Calculated properties

Compound & Space group & Method & Result \\
\hline
Ag$_3$AuIn$_2$ & Cmmm, orthorhombic & r2SCAN & bare Drude plasma energy 8.36 eV; smallest eigenvalue of the unscreened plasma frequency tensor 8.06 eV; lowest volume plasmon energy E$_p$ 9.16 eV; −ε′/ε″ (633 nm) 1.9; solar absorptivity of the opaque material 17 %; fraction of daylight transmitted by a 10-nm-thick film 27 % \\
Ba$_2$Ga$_3$Ir & P6$_3$/mmc, hexagonal & r2SCAN & bare Drude plasma energy 3.52 eV; smallest eigenvalue of the unscreened plasma frequency tensor 2.99 eV; lowest volume plasmon energy E$_p$ 11.44 eV; solar absorptivity of the opaque material 47 %; fraction of daylight transmitted by a 10-nm-thick film 36 %; bandwidth of hyperbolic dispersion 0.00 eV \\
Au$_3$Cd & Pm$\bar{3}$m, cubic & r2SCAN & bare Drude plasma energy 8.73 eV; −ε′/ε″ (633 nm) 2.2; solar absorptivity of the opaque material 19 %; fraction of daylight transmitted by a 10-nm-thick film 46 %; average interband ε₂ between 800 and 2500 nm 6.8 \\
LaRhSi & Pnma, orthorhombic & r2SCAN & bare Drude plasma energy 1.55 eV; smallest eigenvalue of the unscreened plasma frequency tensor 1.50 eV; lowest volume plasmon energy E$_p$ 14.77 eV; solar absorptivity of the opaque material 48 %; fraction of daylight transmitted by a 10-nm-thick film 23 %; bandwidth of hyperbolic dispersion 0.00 eV \\
NiPdSc$_4$ & F$\bar{4}$3m, cubic & r2SCAN & bare Drude plasma energy 1.29 eV; lowest volume plasmon energy E$_p$ 12.39 eV; solar absorptivity of the opaque material 43 %; fraction of daylight transmitted by a 10-nm-thick film 19 %; average interband ε₂ between 800 and 2500 nm 35 \\
AcOPRe & P4/nmm, tetragonal & r2SCAN & bare Drude plasma energy 3.66 eV; smallest eigenvalue of the unscreened plasma frequency tensor 0.28 eV; interband absorption edge 0.45 eV; solar absorptivity of the opaque material 60 %; fraction of daylight transmitted by a 10-nm-thick film 40 %; bandwidth of hyperbolic dispersion 0.43 eV \\
P$_2$Sc$_6$Se$_3$Sn & C2/m, monoclinic & r2SCAN & bare Drude plasma energy 3.36 eV; smallest eigenvalue of the unscreened plasma frequency tensor 2.67 eV; lowest volume plasmon energy E$_p$ 17.53 eV; solar absorptivity of the opaque material 59 %; fraction of daylight transmitted by a 10-nm-thick film 43 %; bandwidth of hyperbolic dispersion 0.00 eV \\
Bi$_5$HfY$_3$ & P6$_3$/mcm, hexagonal & r2SCAN+rVV10 & bare Drude plasma energy 3.14 eV; smallest eigenvalue of the unscreened plasma frequency tensor 1.79 eV; lowest volume plasmon energy E$_p$ 15.09 eV; solar absorptivity of the opaque material 44 %; fraction of daylight transmitted by a 10-nm-thick film 17 %; bandwidth of hyperbolic dispersion 0.00 eV \\
Fe$_3$MnMo$_2$ & P6$_3$/mmc, hexagonal & r2SCAN & bare Drude plasma energy 2.77 eV; smallest eigenvalue of the unscreened plasma frequency tensor 2.08 eV; lowest volume plasmon energy E$_p$ 9.86 eV; −ε′/ε″ (633 nm) 0.06; solar absorptivity of the opaque material 35 %; fraction of daylight transmitted by a 10-nm-thick film 14 % \\
Ba2Zn5In & Cmcm & r2SCAN & bare Drude plasma energy 2.93 eV; smallest eigenvalue of the unscreened plasma frequency tensor 2.36 eV; lowest volume plasmon energy E$_p$ 10.14 eV; −ε′/ε″ (633 nm) 0.77; solar absorptivity of the opaque material 35 %; fraction of daylight transmitted by a 10-nm-thick film 38 % \\
AuHf$_4$Si$_4$ & C2/m, monoclinic & r2SCAN & bare Drude plasma energy 3.19 eV; smallest eigenvalue of the unscreened plasma frequency tensor 3.03 eV; lowest volume plasmon energy E$_p$ 18.60 eV; solar absorptivity of the opaque material 47 %; fraction of daylight transmitted by a 10-nm-thick film 25 %; bandwidth of hyperbolic dispersion 0.00 eV \\
Al$_2$Cu$_7$Y$_3$ & R$\bar{3}$m, rhombohedral & r2SCAN & bare Drude plasma energy 4.06 eV; smallest eigenvalue of the unscreened plasma frequency tensor 3.61 eV; lowest volume plasmon energy E$_p$ 13.71 eV; −ε′/ε″ (633 nm) 0.75; solar absorptivity of the opaque material 35 %; fraction of daylight transmitted by a 10-nm-thick film 37 % \\
Ga$_2$InZn & P4/mmm, tetragonal & r2SCAN & bare Drude plasma energy 10.20 eV; smallest eigenvalue of the unscreened plasma frequency tensor 9.50 eV; lowest volume plasmon energy E$_p$ 12.52 eV; −ε′/ε″ (633 nm) 2.7; solar absorptivity of the opaque material 9 %; fraction of daylight transmitted by a 10-nm-thick film 10 % \\
La2IrCu & Amm2 & r2SCAN & bare Drude plasma energy 4.60 eV; smallest eigenvalue of the unscreened plasma frequency tensor 3.94 eV; lowest volume plasmon energy E$_p$ 10.49 eV; solar absorptivity of the opaque material 43 %; fraction of daylight transmitted by a 10-nm-thick film 24 %; bandwidth of hyperbolic dispersion 0.00 eV \\
SrAg2Zn & Cmcm & r2SCAN & bare Drude plasma energy 4.50 eV; smallest eigenvalue of the unscreened plasma frequency tensor 4.30 eV; lowest volume plasmon energy E$_p$ 4.31 eV; extent of the optically clear region above the plasmon energy 0.00 eV; −ε′/ε″ (633 nm) 1.2; solar absorptivity of the opaque material 24 % \\
AuGa$_4$Pd$_2$ & C2/m, monoclinic & r2SCAN & bare Drude plasma energy 6.78 eV; smallest eigenvalue of the unscreened plasma frequency tensor 4.97 eV; lowest volume plasmon energy E$_p$ 13.91 eV; −ε′/ε″ (633 nm) 0.75; solar absorptivity of the opaque material 30 %; fraction of daylight transmitted by a 10-nm-thick film 31 % \\
Au$_6$SnZn$_5$ & P2/m, monoclinic & r2SCAN & bare Drude plasma energy 7.27 eV; smallest eigenvalue of the unscreened plasma frequency tensor 6.99 eV; lowest volume plasmon energy E$_p$ 11.25 eV; −ε′/ε″ (633 nm) 1.2; solar absorptivity of the opaque material 19 %; fraction of daylight transmitted by a 10-nm-thick film 22 % \\
Al$_4$Ge$_2$Mg$_2$Rh & I4/mmm, tetragonal & r2SCAN & bare Drude plasma energy 3.39 eV; smallest eigenvalue of the unscreened plasma frequency tensor 1.88 eV; lowest volume plasmon energy E$_p$ 15.97 eV; solar absorptivity of the opaque material 49 %; fraction of daylight transmitted by a 10-nm-thick film 14 %; bandwidth of hyperbolic dispersion 0.00 eV \\
RhSn$_4$Y$_2$ & Amm2, orthorhombic & r2SCAN & bare Drude plasma energy 3.73 eV; smallest eigenvalue of the unscreened plasma frequency tensor 2.62 eV; lowest volume plasmon energy E$_p$ 13.44 eV; solar absorptivity of the opaque material 45 %; fraction of daylight transmitted by a 10-nm-thick film 23 %; bandwidth of hyperbolic dispersion 0.00 eV \\
Al$_2$CuSc & Cmcm, orthorhombic & r2SCAN & bare Drude plasma energy 3.31 eV; smallest eigenvalue of the unscreened plasma frequency tensor 2.85 eV; lowest volume plasmon energy E$_p$ 15.07 eV; −ε′/ε″ (633 nm) 0.04; solar absorptivity of the opaque material 42 %; fraction of daylight transmitted by a 10-nm-thick film 20 % \\
orthorhombic NiHoGe$_3$ & Cmmm & r2SCAN & bare Drude plasma energy 4.22 eV; smallest eigenvalue of the unscreened plasma frequency tensor 2.55 eV; lowest volume plasmon energy E$_p$ 16.70 eV; solar absorptivity of the opaque material 44 %; fraction of daylight transmitted by a 10-nm-thick film 21 %; bandwidth of hyperbolic dispersion 0.00 eV \\
Au$_3$PdSb$_4$Sr$_2$ & P$\bar{4}$m2, tetragonal & r2SCAN+rVV10 & bare Drude plasma energy 3.80 eV; smallest eigenvalue of the unscreened plasma frequency tensor 3.24 eV; lowest volume plasmon energy E$_p$ 12.16 eV; solar absorptivity of the opaque material 46 %; fraction of daylight transmitted by a 10-nm-thick film 31 %; bandwidth of hyperbolic dispersion 0.14 eV \\
As$_2$CrHf & P$\bar{3}$m1, trigonal & r2SCAN & bare Drude plasma energy 3.00 eV; smallest eigenvalue of the unscreened plasma frequency tensor 2.26 eV; lowest volume plasmon energy E$_p$ 19.10 eV; solar absorptivity of the opaque material 50 %; fraction of daylight transmitted by a 10-nm-thick film 37 %; bandwidth of hyperbolic dispersion 0.00 eV \\
Al$_2$AsY$_5$ & I4/mcm, tetragonal & r2SCAN & bare Drude plasma energy 1.96 eV; smallest eigenvalue of the unscreened plasma frequency tensor 1.84 eV; lowest volume plasmon energy E$_p$ 13.83 eV; −ε′/ε″ (633 nm) 0.19; solar absorptivity of the opaque material 48 %; fraction of daylight transmitted by a 10-nm-thick film 34 % \\
MgPdAuIn & F-43m & r2SCAN & bare Drude plasma energy 8.03 eV; lowest volume plasmon energy E$_p$ 11.14 eV; −ε′/ε″ (633 nm) 1.3; solar absorptivity of the opaque material 25 %; fraction of daylight transmitted by a 10-nm-thick film 45 %; average interband ε₂ between 800 and 2500 nm 16 \\
Au$_3$Zn$_7$ & C2/m, monoclinic & r2SCAN & bare Drude plasma energy 8.49 eV; smallest eigenvalue of the unscreened plasma frequency tensor 8.11 eV; lowest volume plasmon energy E$_p$ 11.26 eV; −ε′/ε″ (633 nm) 1.4; solar absorptivity of the opaque material 17 %; fraction of daylight transmitted by a 10-nm-thick film 20 % \\
Sr2Mg4Au3Zn & P-4m2 & r2SCAN & bare Drude plasma energy 4.75 eV; smallest eigenvalue of the unscreened plasma frequency tensor 3.68 eV; lowest volume plasmon energy E$_p$ 8.29 eV; −ε′/ε″ (633 nm) 1.2; solar absorptivity of the opaque material 22 %; fraction of daylight transmitted by a 10-nm-thick film 36 % \\
Au$_6$GaSn & R$\bar{3}$, rhombohedral & r2SCAN & bare Drude plasma energy 5.75 eV; lowest volume plasmon energy E$_p$ 11.18 eV; −ε′/ε″ (633 nm) 0.59; solar absorptivity of the opaque material 28 %; fraction of daylight transmitted by a 10-nm-thick film 19 %; bandwidth of hyperbolic dispersion 0.00 eV \\
Al$_2$Cu$_2$Sr & P4/nmm, tetragonal & r2SCAN & bare Drude plasma energy 5.40 eV; smallest eigenvalue of the unscreened plasma frequency tensor 4.46 eV; lowest volume plasmon energy E$_p$ 12.62 eV; −ε′/ε″ (633 nm) 1.2; solar absorptivity of the opaque material 29 %; fraction of daylight transmitted by a 10-nm-thick film 38 % \\
Ba2Au2Ga & C2/m & r2SCAN & bare Drude plasma energy 2.38 eV; smallest eigenvalue of the unscreened plasma frequency tensor 1.74 eV; lowest volume plasmon energy E$_p$ 3.18 eV; extent of the optically clear region above the plasmon energy 0.00 eV; −ε′/ε″ (633 nm) 0.71; solar absorptivity of the opaque material 41 % \\
HfRu$_4$Zr$_5$ & P4/mmm, tetragonal & r2SCAN & bare Drude plasma energy 3.63 eV; smallest eigenvalue of the unscreened plasma frequency tensor 2.91 eV; lowest volume plasmon energy E$_p$ 12.74 eV; solar absorptivity of the opaque material 43 %; fraction of daylight transmitted by a 10-nm-thick film 19 %; bandwidth of hyperbolic dispersion 0.00 eV \\
NTi$_2$Zn & P6$_3$/mmc, hexagonal & r2SCAN & bare Drude plasma energy 3.65 eV; smallest eigenvalue of the unscreened plasma frequency tensor 2.79 eV; lowest volume plasmon energy E$_p$ 15.65 eV; −ε′/ε″ (633 nm) 0.01; solar absorptivity of the opaque material 45 %; fraction of daylight transmitted by a 10-nm-thick film 26 % \\